* Mg₃La₃Cu₃As₂P₄ (space group Cm): PBE0 (remark: doubtful: it includes the strain energy of another functional's geometry) excess enthalpy over a mechanical mixture of P3m1 MgLaCuP₂ and P3m1 MgLaCuAs₂ 2.262 meV/atom